Computed values

Calculations on Ac2OH4 [R-3m, #166] with SevenNet-0 (machine-learned potential) yield a formation energy from the elements of -1.20 eV/atom.
Calculations on PbZn3Se4 [R3m, #160] with DFT (PBEsol) yield a formation energy from the elements of -0.53 eV/atom.
With r2SCAN meta-GGA, we obtain for Nb2IrGa3 [R-3m, #166] a formation energy from the elements of -0.46 eV/atom.
With r2SCAN meta-GGA, we obtain for Cr2AuN [Pmmn] (remark: not the ground state; doubtful: it includes the strain energy of another functional's geometry) a formation energy from the elements of -0.03 eV/atom.
Calculations on Co2Al2Cu3 [I4mm, #107] with PET-OMat-S (machine-learned potential) yield a formation energy from the elements of -0.17 eV/atom.
With GAM, we obtain for Ba3RuO6 [C2/m, #12] (remark: doubtful: it includes the strain energy of another functional's geometry) a formation energy from the elements of -1.72 eV/atom.
Calculations on Ti2Mn2Ir2GaAl [P-4m2] with DFT-LDA yield a formation energy from the elements of -0.64 eV/atom.
With r2SCAN meta-GGA, we obtain for La2FeO4 [I4/mmm, #139] a formation energy from the elements of -3.01 eV/atom.
With DFT-LDA, we obtain for Al7As3Bi4 [R3m] (remark: doubtful: it includes the strain energy of another functional's geometry) a formation energy from the elements of -0.11 eV/atom.
With revTPSS, we obtain for BaZn2Bi2 [I4/mmm, #139] (remark: doubtful: it includes the strain energy of another functional's geometry) a formation energy from the elements of -0.40 eV/atom.
Calculations on HfWS4 [C2/m, #12] with LAK (remark: doubtful: it includes the strain energy of another functional's geometry) yield a formation energy from the elements of -1.08 eV/atom.
With r2SCAN+D3(BJ), we obtain for C4H9PO4Se [Pc] a formation energy from the elements of -0.48 eV/atom.
With PET-MAD-S 1.6 (machine-learned potential), we obtain for BaScCuS3 [Cmcm, #63] a formation energy from the elements of -1.94 eV/atom.
With PET-MAD-S 1.6 (machine-learned potential), we obtain for BaAgCl6 [C2/m, #12] a formation energy from the elements of -1.23 eV/atom.
Calculations on SrYZn2Ga2 [P-3m1] with optB88-vdW (remark: doubtful: it includes the strain energy of another functional's geometry) yield a formation energy from the elements of -0.54 eV/atom.
Calculations on Na2MgI4 [Cmmm] with optB88-vdW (remark: doubtful: it includes the strain energy of another functional's geometry) yield a formation energy from the elements of -1.52 eV/atom.